DFT results

r2SCAN predicts that an O atom (bonded to 4 Zn; 3.79 Å from the defect) at an O vacancy (charge +2; the missing O was bonded to 1 Ga and 3 Zn; nearest metals Zn at 2.0 Å, Zn at 2.4 Å, Zn at 2.6 Å, Ga at 2.6 Å and Zn at 3.0 Å) in amorphous Ga-Zn oxide (Ga:Zn = 1:5) (remark: not checked against measurements; a learned potential made the glass; without the cell's charged background, about 0.2 eV higher per unit of positive charge; with the core hole its sign may differ) has an initial-state O 1s binding-energy shift (relative to its element's mean in the defect-free film) of 0.44 eV and an initial-state O 1s binding-energy shift (relative to the same atom without the defect) of 0.47 eV.
PW6B95-D3(BJ)//ωB97X-D3(BJ) predicts that the entrance-channel complex of the gas-phase Ir(NH₂)F₅ + NH₃ → Ir(NH₂)₂F₄ + HF protolysis (total spin 3/2) (remark: not checked against measurements; strong spin-orbit coupling is left out) has an enthalpy at 298 K relative to the separated reactants of -41.9 kJ/mol.
RPBE on rescaled r2SCAN geometries gives a free-standing 0.65 nm thick (11-20) film of MoP (P-6m2) (4 atomic layers, with 5.6 O atoms/nm² adsorbed in an ordered layer on the top face, 300 K, current along [0001]) (remark: not checked against measurements; a lower magnetic state may have been missed; functionals differ widely on its moments; very sensitive to the Fermi level) a ballistic conductance per width (Fermi level shifted by -0.2 eV) of 4.65 G₀/nm, a ballistic conductance per width (Fermi level shifted by -0.1 eV) of 4.18 G₀/nm, a ballistic conductance per width (Fermi level shifted by +0.1 eV) of 4.29 G₀/nm and a ballistic conductance per width (Fermi level shifted by +0.2 eV) of 4.80 G₀/nm.
PBEsol + non-self-consistent spin-orbit coupling on rescaled r2SCAN geometries gives a free-standing 1.9 nm thick (10-10) film of Pd₂Al₃ (P3̄m1, No. 164) (16 atomic layers thick, Al-terminated top and bottom, current in the [12̄10] direction at 300 K) (remark: not checked against measurements) a ballistic conductance per width of 11.4 G₀/nm, a ballistic conductance per cross-sectional area of 0.467 ×10¹⁵ S/m², a ratio to the bulk's ballistic conductance per area of 0.842 and a ratio to the bulk's conductivity (at the same constant relaxation time) of 0.721.
RPBE predicts that a manganese cluster of 4 atoms on Ru(0001) precovered with a complete H layer in fcc threefold hollows (lowest-energy structure found, unreacted with the surface) (remark: the same calculation in r2SCAN+rVV10 missed its lab check; a larger cell may hold a lower, longer shape; rests on an intact structure that is metastable against reacting with the surface) has a binding energy per atom against isolated adatoms (positive if bound) of 0.38 eV, an energy to detach one atom as an isolated adatom of 0.52 eV, a binding energy per atom against free atoms (positive if bound) of 2.42 eV and an energy to split into adsorbed clusters of 2 and 2 atoms of 0.93 eV.
HSE06-D3(BJ)//r2SCAN+rVV10 gives the reaction O-H* + MoOCl4 → O-MoOCl3* + HCl (first ligand exchange) on hydroxylated m-HfO₂(1̄11) (2.3 terminal OH nm⁻², 2.3 bridging OH nm⁻²) (cell cross-section 1.31 nm² parallel to the surface) (remark: not checked against measurements; a surface atom is also pulled from its site) a reaction energy (from the separated reactants to the separated products, at the best site found) of -1.99 eV.
PBE0-D3(BJ)/SMD//B3LYP-D4 gives HF₂⁻ attack on Si(SiH₃)₃–Br (molecular model of silicon after a halogen etch) in water with rupture of the Si–Br bond (no added explicit waters, c(etchant) = 1 mol dm⁻³, via an associative pathway) (remark: this method missed its lab check; with so few waters the separated reactants lie too high, so the etchant seems too reactive) a Gibbs energy of the intermediate relative to the separated reactants (adduct, 25 °C) of -17.7 kJ/mol and a Gibbs energy of the product complex relative to the separated reactants (25 °C) of -30.1 kJ/mol.
B2GP-PLYP-D3(BJ)//ωB97X-D3(BJ) predicts that the gas-phase dissociative electron attachment e⁻ + PMe2(OiPr) → PMe(OiPr) + CH3⁻ (remark: not checked against measurements) has a thermochemical threshold energy at 0 K of 2.96 eV.
HSE06 on r2SCAN geometries predicts that a Zn atom (neighbours O at 1.87, 1.96 and 1.96 Å; nearest metal Zn at 2.91 Å; 2.21 Å from the defect) at an O vacancy holding one H (charge 0; as H on metal; the missing O was bonded to 2 Ga and 2 Zn; nearest metals Ga at 1.7 Å, Ga at 1.9 Å, Zn at 2.2 Å, Zn at 2.4 Å and Zn at 3.5 Å) in amorphous gallium zinc oxide with an atomic Ga:Zn ratio of 1:1 (remark: not checked against measurements; a learned potential made the glass; the isotropic part lacks core polarization; this form is never the stable one in HSE06) has an isotropic ⁶⁷Zn hyperfine coupling of 60.4 MHz, a principal ⁶⁷Zn hyperfine value (smallest in size) of 51.8 MHz, a principal ⁶⁷Zn hyperfine value (middle in size) of 57.3 MHz and a principal ⁶⁷Zn hyperfine value (largest in size) of 72.1 MHz.
r2SCAN gives a fluorine interstitial defect (Fᵢ) in Pd (Fm3̄m, No. 225) (HF/H₂ atmosphere at 1 bar per gas, in the absence of compound formation) (remark: not checked against measurements; run without spin, though r2SCAN would give the crystal moments) a log10 of the solubility in F atoms per host atom (100 °C) of -54.5, a log10 of the solubility in F atoms per host atom (400 °C) of -32.2 and a log10 of the solubility in F atoms per host atom (800 °C) of -21.7.
r2SCAN with HSE06 band edges gives an Er atom occupying a Ge lattice site in rutile GeO₂ (dopant-favourable growth limit, (Δμ_Er, Δμ_Ge) = (-8.49, -3.25) eV with respect to the elements) (remark: the guest's 4f shell is frozen; not checked against measurements) a formation energy with Fermi level at valence band top (charge -1) of 5.26 eV and a formation energy with Fermi level in mid gap of 3.38 eV.
RPBE on r2SCAN+rVV10 geometries predicts that one Hf atom on a free-standing octahedral (1T) HfSe₂ monolayer missing one Se atom from its upper face (remark: the same calculation in r2SCAN+rVV10 missed its lab check; may not be converged) has an energy relative to the free atom (at the transition state for passing through) of -2.49 eV and an energy relative to an adatom on the pristine sheet (at the transition state for passing through) of 1.51 eV.
r2SCAN+rVV10 on rescaled rev-vdW-DF2 geometries predicts that phosphorus diffusion from below toward the Mo(110) surface (areal density 1.8 P atoms/nm², from the strongest binding site no more than 2.15 Å below the surface to the strongest one on it) (remark: not checked against measurements; metastable, as a structure with a displaced host atom lies over 1 eV lower; the saddle leads to a state with a displaced host atom; not the effective barrier, as the route passes a lower minimum that would trap the atom) has an energy of the saddle point relative to the starting site (without zero-point energy) of 0.01 eV.
r2SCAN+rVV10 gives the etch step (*O)2(*S)SiF + HF(g) + NH3(g) → (*O)2SiF2 + *SH + NH3(g) (HF breaking the Si-S back bond, with NH3 as the proton's relay; S in place of one of the site's O neighbours) on (101) surface of α-cristobalite SiO₂ with a single-silanol density of 4.9 nm⁻² (computational cell spanning 1.63 nm² in the surface plane) (remark: a proton is already shared or passed in the adsorbed state) a zero-point correction to the activation barrier (from the adsorbed state) of -0.13 eV and a zero-point correction to the co-adsorption energy of both molecules before reaction of 0.24 eV.
r2SCAN on HSE06 geometries gives W on Si's site in diamond cubic Si (Fd-3m) (charge -1, spin 1/2, about D2d symmetry, nucleus: Si with 4 Si at 2.35 to 2.36 Å, 3.88 Å from the atom with the most spin, mean of 8 alike) (remark: the isotropic part lacks core polarization) an isotropic ²⁹Si hyperfine coupling a of -0.95 MHz and an axial ²⁹Si hyperfine coupling b (A∥ = a + 2b) of -1.21 MHz.
r2SCAN ΔSCF on r2SCAN+rVV10 geometries gives an N atom (in a molecule with no bond to the surface; bonded to 2 H and C; accepting an H bond from O) of intact adsorbed (3-aminopropyl)triethoxysilane on hydroxyl-covered (0001) face of alpha-Al₂O₃ bearing 15.3 bridged OH groups per square nanometre (surface concentration Γ = 0.73 nm⁻²) (remark: its lab check passed, but had no case like this) a core-level N 1s binding energy (from the vacuum level of the adsorbate-free surface, calibrated to one measured line) of 403.86 eV.